Calculations on neutral antisite Y on the Ni sublattice in hexagonal Ni1 P1 Y1 (space group P6_3/mmc, #194) (36-atom cell, from the pure elements) with DFT-PBEsol yield a defect formation energy of 3.49 eV.

Calculations on a neutral vacancy on the Sn sublattice in monoclinic ordered CdSnAs1.5Sb0.5 (space group C2, #5) (32-atom cell, from the pure elements) with AM05 (remark: doubtful: it includes the strain energy of another functional's geometry) yield a defect formation energy of 1.16 eV.

With rev-vdW-DF2, we obtain for a neutral vacancy on the Te sublattice (site 2 of 2) in trigonal ordered PtSSe0.6Te0.4 (space group P3m1, #156) (45-atom cell, from the pure elements) (remark: doubtful: it includes the strain energy of another functional's geometry) a defect formation energy of 1.14 eV.

With SevenNet-l3i5 (machine-learned potential), we obtain for a neutral vacancy on the Pd sublattice (site 5 of 5) in tetragonal Pd12 Sn3 W1 (space group P4/mmm, #123) (32-atom cell, from the pure elements) a defect formation energy of 0.96 eV.

Calculations on a neutral Zr interstitial in ZrTaSn2Se8 (space group P2/m) (36-atom cell, from the pure elements) with PET-OMAD-S (machine-learned potential) (remark: doubtful: it includes the strain energy of another functional's geometry) yield a defect formation energy of -2.94 eV.

With DFT-r2SCAN, we obtain for a neutral Kr interstitial in Sr2Ga2Ge (space group C2/m) (30-atom cell, from the pure elements) a defect formation energy of 3.46 eV.

With DFT-PBEsol, we obtain for a neutral Br vacancy (next to 1 Hg) in Cs2PtHgBr6 (space group I4/mmm) (30-atom cell, from the pure elements) a defect formation energy of 1.61 eV.

With MACE-MPA-0 (machine-learned potential), we obtain for a neutral vacancy on the Ir sublattice in tetragonal Ir1 Rh1 Y2 (space group P4/mmm, #123) (32-atom cell, from the pure elements) a defect formation energy of 1.26 eV.

With LAK, we obtain for a neutral N interstitial in Hf2TaNbC4 (space group I4/mmm) (32-atom cell, from the pure elements) (remark: doubtful: it includes the strain energy of another functional's geometry) a defect formation energy of 3.92 eV.

Calculations on a neutral vacancy on the Ru sublattice in tetragonal Ca1 Fe1 Ru1 Si2 (space group I-4m2, #119) (25-atom cell, from the pure elements) with r2SCAN+rVV10 (remark: doubtful: it includes the strain energy of another functional's geometry) yield a defect formation energy of 1.21 eV.

Calculations on neutral He in an interstitial position in orthorhombic Ge1 Mg3 P4 Rb2 (space group C222, #21) (30-atom cell, from the pure elements) with MACE-MPA-0 (machine-learned potential) yield a defect formation energy of 0.08 eV.

Calculations on a neutral H interstitial in Pt4Pd4Bi (space group I4/mmm) (27-atom cell, from the pure elements) with DFT-HSE06 (remark: doubtful: it includes the strain energy of another functional's geometry) yield a defect formation energy of 0.03 eV.

With SevenNet-l3i5 (machine-learned potential), we obtain for a neutral vacancy on the Zn sublattice (site 1 of 3) in trigonal ordered Cd0.5Zn0.5S (space group P3m1, #156) (36-atom cell, from the pure elements) a defect formation energy of 3.62 eV.

With r2SCAN+SOC, we obtain for a neutral Pt self-interstitial in cubic Ge12 La1 Pt4 (space group Im-3, #204) (34-atom cell, from the pure elements) (remark: doubtful: it includes the strain energy of another functional's geometry) a defect formation energy of 0.19 eV.

With DFT-HSE06, we obtain for a neutral vacancy on the Te sublattice (site 8 of 8) in trigonal ordered Cd0.125Zn0.875Te (space group P3m1, #156) (48-atom cell, from the pure elements) a defect formation energy of 3.33 eV.

With DFT-PBEsol, we obtain for a neutral vacancy on the Ta sublattice in monoclinic calcium metatantalate (space group C2/m, #12) (36-atom cell, from the pure elements) a defect formation energy of 13.49 eV.

With DFT-PBEsol, we obtain for neutral antisite Pt on the Ge sublattice (9-fold site) in monoclinic Ca2 Ge2 Pt1 (space group C2/m, #12) (30-atom cell, from the pure elements) a defect formation energy of 0.15 eV.

With DFT-r2SCAN, we obtain for a neutral vacancy on the Ba sublattice in AlB2-type BaGa2 (space group P6/mmm, #191) (24-atom cell, Ba-rich) a defect formation energy of 3.29 eV.

With DFT-PBEsol, we obtain for a neutral vacancy on the N sublattice (next to 4 V and 2 W) in orthorhombic C1 N3 V2 W2 (space group Fmm2, #42) (24-atom cell, from the pure elements) a defect formation energy of 3.80 eV.

With DFT-r2SCAN, we obtain for a neutral vacancy on the Au sublattice (site 1 of 7) in orthorhombic Ag3 Au13 (space group Amm2, #38) (32-atom cell, Au-rich) a defect formation energy of 0.62 eV.

With DFT-r2SCAN, we obtain for neutral antisite Sn on the Si sublattice (next to 1 Ge, 2 Si and 1 Sn) in monoclinic ordered Si0.5Ge0.4Sn0.1 (space group C2, #5) (40-atom cell, from the pure elements) a defect formation energy of 0.39 eV.

Calculations on a neutral Mo vacancy in NbW3Mo2 (space group P4/mmm) (24-atom cell, from the pure elements) with DFT-r2SCAN yield a defect formation energy of 3.75 eV.

Calculations on a neutral vacancy on the Y sublattice (next to 1 Ge, 2 S and 3 Se) in triclinic ordered Y3GeSe1.5S0.5 (space group P-1, #2) (36-atom cell, from the pure elements) with DFT-PBEsol yield a defect formation energy of 2.63 eV.

Calculations on a neutral vacancy on the Ir sublattice (8-fold site) in tetragonal Al2 In1 Ir3 (space group P4/mmm, #123) (24-atom cell, from the pure elements) with BLYP (remark: doubtful: it includes the strain energy of another functional's geometry) yield a defect formation energy of 1.04 eV.